When the reaction WCl5(g) + 5/3 NH3(g) → W(s) + 5/6 N2(g) + 5 HCl(g), per W atom deposited is calculated with ωB97M-V with measured sublimation enthalpies (remark: this method missed its lab check), the ΔH_298K for the reaction is 0.70 eV.
When the reaction 5 Ti(CH3)Cl3(g) + 3 SiCl4(g) + 16 H2(g) → Ti5Si3(s) + 5 CH4(g) + 27 HCl(g) is calculated with ωB97M-V with measured sublimation enthalpies and rev-vdW-DF2's formation energy of the solid (remark: this method missed its lab check), the ΔH_298K for the reaction is 13.39 eV.
When RhH(PF3)4(g) + (1/4) O2(g) = Rh(s) + 4 PF3(g) + (1/2) H2O(g) is calculated with CCSD(T) with measured sublimation enthalpies, the ΔH_298K for the reaction is 0.63 eV.
When the reaction Cu(P(CH3)3)Cp(g) + Al(CH3)3(g) → Cu(s) + Al(CH3)2Cp(g) + P(CH3)3(g) + 1/2 C2H4(g) + 1/2 H2(g) is calculated with ωB97M(2) with measured sublimation enthalpies (remark: the same calculation in ωB97M-V missed its lab check), the ΔH_298K for the reaction is 0.49 eV.
When the reaction Ti(CH3)2Cp2(g) + 2 SiH3CH3(g) → TiSi2(s) + 14/3 CH3CCH(g) + 14/3 H2(g) is calculated with ωB97M-V with measured sublimation enthalpies and rev-vdW-DF2's formation energy of the solid (remark: this method missed its lab check), the ΔH_298K for the reaction is 7.43 eV.
We ran ωB97M(2) with measured sublimation enthalpies on the reaction Ir(CH2CHCH2)(CO)3(g) + 17/4 O2(g) → Ir(s) + 3 CO2(g) + 3 CO(g) + 5/2 H2O(g) (remark: the same calculation in ωB97M-V missed its lab check) and found that its ΔH_298K for the reaction is -16.95 eV.
We ran ωB97M-V with measured sublimation enthalpies on the overall reaction Mo(C6H6)2(g) + 6NH3(g) = Mo(s) + C6H6(g) + 6HCN(g) + 9H2(g) (remark: this method missed its lab check) and found that its ΔH_298K for the reaction is 8.85 eV.
We ran ωB97M(2) with measured sublimation enthalpies on the reaction Ru(hfac)2(CO)2(g) + Si2H6(g) → Ru(s) + 2 SiH3OC(CF3)(CHC(CF3)(O))(g) + 2 CO(g) (hfac: hexafluoroacetylacetonate) (remark: the same calculation in ωB97M-V missed its lab check) and found that its ΔH_298K for the reaction is 0.71 eV.
When the reaction Ni(EtCp)2(g) + 7 N2H4(g) → Ni(s) + 14 HCN(g) + 16 H2(g) is calculated with ωB97M(2) with measured sublimation enthalpies (remark: the same calculation in ωB97M-V missed its lab check), the ΔH_298K for the reaction is 11.37 eV.